DFT results

LDA gives a 2D sheet of SnHfO3 in R-3 (1-layer) (remark: doubtful: it includes the strain energy of another functional's geometry) a formation energy of -2.78 eV/atom.

PBEsol gives a (001)-oriented surface of WAl12 in Im-3 (11.3-Å-thick slab) a surface energy of 1.35 J/m2.

GLLB-SC gives NbSe2Br2 in P-1 a calculated band gap of 1.62 eV.

PBE predicts that a neutral missing oxygen atom (5-fold site) in Sr2TiSnO6 in C2/m (30-atom host supercell) has a largest shift of a host atom of 0.404 Å.

rVV10 predicts that 1T-SnS2 has a volume of 23.6 Å³/atom.

Measurements on TiSi2 (Fddd) find a work function of 4.1 eV. LDA gives a (001)-oriented surface of C49 TiSi2 in Cmcm (10.6-Å-thick slab) a work function of 4.64 eV.

PBE gives Na3PSe4 in P-421c a volume of 25.1 Å³/atom.

PBE predicts that a 2D sheet of InSbTe3 (remark: doubtful) has an electron affinity of 4.88 eV.

PBE predicts that a (110)-oriented surface of ordered Ta0.5Nb0.5Ru in P4/mmm (8.5-Å-thick slab) has a density of states within about 0.2 eV of the Fermi level of 0.980 states/eV per atom.

PBE+D3 predicts that the (110) surface of CsCl-type RbBr in Pm-3m (14.4 Å film) (remark: doubtful: it includes the strain energy of another functional's geometry) has a surface energy of 0.30 J/m2.

Experiment gives ZnO (zincite, P63mc) a formation enthalpy of -348 kJ/mol (298 K). PBE+D3(BJ) predicts that rock-salt ZnO in Fm-3m (remark: doubtful: it includes the strain energy of another functional's geometry) has a formation energy of -1.34 eV/atom.

PBE gives Au4Al5Zn3 in P-42m a density of states within about 0.4 eV of the Fermi level of 0.348 states/eV per atom.

PBE+rVV10L predicts that MoNiSi in F-43m has a density of states within about 0.2 eV of the Fermi level of 0.916 states/eV per atom, a mean Fermi velocity of 2.021 10⁵ m/s, a spin polarisation near the Fermi level of 24.86 % and a largest spin moment on one atom of 1.148 μB.

MACE-MPA-0+D3(BJ) (machine-learned potential) predicts that Al6As3Sb2P in Cm has a volume of 23.9 Å³/atom.

PBEsol predicts that a neutral Cu-on-In antisite in CuInGeSe4 in I-4 (35-atom cell, from the pure elements) has a formation energy of 1.63 eV.

PBEsol predicts that ordered In0.25Ga0.25Al0.5 in Pm has a volume of 19.2 Å³/atom.

r2SCAN gives a (001)-oriented surface of RuCo4 in C2/m (10.5-Å-thick slab) (remark: doubtful) a work function of 4.38 eV.

PBE predicts that gallium on the silicon site in C11b WSi2 (10% Ga substitution) (remark: doubtful) has a density of states within about 0.4 eV of the Fermi level of 0.211 states/eV per atom.

PBE gives the (11-20) surface of Ge3C in P-6m2 (9.1 Å film) an ionization potential of 4.34 eV.

PBE predicts that a (10-10) film of Ta2C (about 8 Å thick, with V for the outermost Ta) has a magnetic moment of 0.32 μB/atom.

PBE+D3(BJ) gives ordered SnS1.75Se0.25 in Pm a lattice constant a of 5.838 Å, a lattice constant b of 7.377 Å, a lattice constant c of 6.387 Å, a density of 4.698 g/cm³, a mean distance to the nearest neighbour of 2.588 Å and a β of the conventional cell of 90.01 °.

PW91 gives a (11-20)-oriented surface of Al2BAs3 in P3m1 (5.8-Å-thick slab) an electron affinity of 4.26 eV.

PET-OMat-S (machine-learned potential) predicts that MnCoNi2 in Pmmm has a bulk modulus of 157 GPa.

LDA predicts that neutral antisite indium on the aluminum sublattice in ordered In0.5Al0.5P in P-4m2 (32-atom host supercell, chemical potentials taken from the elemental phases) (remark: doubtful: it includes the strain energy of another functional's geometry) has a formation energy of 0.69 eV.

rev-vdW-DF2 gives N substituting for C (site 3 of 4) in Sn2Si3C4Ge in Cm (1 in 12) a density of states within about 0.4 eV of the Fermi level of 0.140 states/eV per atom.

HSE06@PBE predicts that a (010)-oriented surface of TeO2 in P2_12_12_1 (7.4-Å-thick slab) has an electron affinity of 2.23 eV.

PBEsol gives Sc2AlGaSiO8 in Cm a mean distance from Ga to its 6 nearest neighbours of 2.000 Å and a mean distance from Al to its 6 nearest neighbours of 1.944 Å.

r2SCAN gives a sheet of ZrSnS2TeSe (remark: doubtful: it includes the strain energy of another functional's geometry) an energy of mixing from ZrSnS2Se2 and ZrSnS2Te2 as such sheets of 9.122 meV/atom.

PET-OMAD-S (machine-learned potential) predicts that a neutral missing nitrogen atom in HfZr2CN2 in Immm (30-atom host supercell, chemical potentials taken from the elemental phases) has a formation energy of 3.67 eV.

When AlP (F-43m) is measured, a = 5.46 Å (cubic) and the density is 2.4 g/cm³ (cubic, 300 K). PBEsol predicts that cubic AlP has a lattice constant a of 5.476 Å, a density of 2.344 g/cm³, a mean distance to the nearest neighbour of 2.371 Å and a shortest distance between two atoms of 2.371 Å.

Experimentally, CsCl (Pm-3m) has an ionisation energy of 7.71 eV (photoelectric threshold). r2SCAN predicts that a (110)-oriented surface of alpha-CsCl in Pm-3m (8.4-Å-thick slab) has an ionization potential of 5.65 eV.

r2SCAN predicts that a (0001)-oriented surface of Ni3S2 in R32 (7.1-Å-thick slab) has a surface energy of 1.43 J/m2.